Computed values

HISS gives a neutral vacancy on the sulfur sublattice (next to 3 Cr and 1 Cu) in CuCoCr₄S₈ [F4̄3m, no. 216] (supercell size: 28 atoms) a net μ_spin per cell of 30 μ_B and a largest atomic spin magnetic moment of 3.057 μ_B.
DFT (r2SCAN) predicts that La₂PdSb₂ [P6₃mc, no. 186] (remark: doubtful) has a D(E) averaged from about 0.4 eV below to about 0.4 eV above EF of 0.183 states/eV per atom.
DFT (PBEsol) predicts that the (100) ScAl₂Si surface [I4̄m2, no. 119] (thickness t = 3.9 Å) has an E_vac − EF of 4.00 eV.
hybrid DFT (HSE06) predicts that the (101) alpha-sodium tetrahydroaluminate surface (thickness t = 13.5 Å) has a z_max − z_min of the slab's atomic positions of 12.64 angstrom and a min. internuclear distance of 1.619 angstrom.
DFT (r2SCAN) gives Sn substituting for Si in HfGe2Si3N8 [R-3m] (1 in 6) a lattice parameter a of 5.827 angstrom, a c-axis length of 14.41 angstrom, an average distance from the dopant site to its 6 nearest neighbors of 2.104 angstrom and a volumetric strain based on volume per atom of 4.225 %.
hybrid DFT (HSE06) gives the (110) Rb₂AgRhCl₆ surface [Fm3̄m, no. 225] (thickness t = 10.5 Å) a VBM depth below vacuum of 7.00 eV.
rVV10 predicts that a sheet of MnNiSTe [R3m] (3 layers) has a net magnetization of 0.86 μB/atom.
HISS predicts that a neutral vacancy on the gallium sublattice in Ba₄SrGaAl₅ [P6̄m2, no. 187] (supercell size: 44 atoms) has a D(E) averaged from about 0.4 eV below to about 0.4 eV above EF of 0.466 states/eV per atom.